Simulation summary

monoclinic hafnium oxide, Ta interstitial defect (Taᵢ), M_tot = 1 μ_B at q = +4, M_tot = 0 μ_B at q = +3; DD-r²SCAN (remark: the spin is unsure; an unsure charge correction; such values missed their lab check); relaxation energy (charge +4, from the geometry of charge +3) 0.81 eV; Huang Rhys factor (charge +4, from the geometry of charge +3) 18; effective phonon energy (charge +4, along the +4/+3 configuration coordinate) 37 meV; relaxation energy (charge +3, from the geometry of charge +4) 0.79 eV; Huang Rhys factor (charge +3, from the geometry of charge +4) 18; effective phonon energy (charge +3, along the +4/+3 configuration coordinate) 35 meV
rutile SnO2 (space group P42/mnm), interstitial Zn; DFT (r2SCAN); Bader charge of the Zn atom (defect charge +2) 1.29 e
TiN(111), with a full layer of O in the places of the next N, and H on one O in three versus methylated amorphous SiO2 (a model of SiOCH), with 2.8 Si-CH3 and 1.4 OH per nm², initial uptake of bis(ethylcyclopentadienyl)ruthenium after the inhibitor bis(dimethylamino)dimethylsilane (100 Pa; a layer with a one-molecule gap in each cell wherever it stays, which leaves SiOCH with none), precursor at 10 Pa; transition-state theory on optB88-vdW//r²SCAN+rVV10 (no better than guessing on published processes) (remark: r2SCAN+rVV10 missed its lab check on sticking probabilities; first steps on ideal surfaces, not a film's selectivity; one patch of a glass that a learned potential made; the slab may have a lower form; this approach missed its lab check on selectivity; uptake on SiOCH may be too high; uptake on oxidised TiN is rough); log10 of the uptake rate on oxidised TiN over that on SiOCH (250 °C) 3.9; log10 of the uptake rate on oxidised TiN over that on SiOCH (350 °C) 2.5
As + La system (two neutral atoms in free space), state: lowest found, energy reference: free atoms; scalar-relativistic r²SCAN (remark: not checked against measurements; r2SCAN's free La atom has a configuration that isn't the lowest in CCSD(T)); interaction energy (1.1 Å apart) 142.9 eV; interaction energy (1.2 Å apart) 96.55 eV; interaction energy (1.3 Å apart) 65.04 eV; interaction energy (1.4 Å apart) 43.14 eV; interaction energy (1.5 Å apart) 28.14 eV; interaction energy (1.6 Å apart) 17.80 eV